DFT results

Calculations on an In atom (with a share of the trapped electrons; neighbours O at 2.16, 2.16, 2.20 and 2.25 Å; nearest metal Ga at 2.65 Å; 1.69 Å from the defect) at an O vacancy (charge 0; the missing O was bonded to 3 In and 1 Ga; nearest metals In at 1.7 Å, Ga at 1.8 Å, In at 2.4 Å, In at 2.6 Å and Zn at 3.3 Å) in a-InGaZnO4 (low density, 5.53 g/cc) with r2SCAN (remark: such values missed their lab check, which had only other elements; a learned potential made the glass) yield a quadrupole coupling C_Q of ¹¹⁵In of 240 MHz and a field-gradient asymmetry η of 0.36.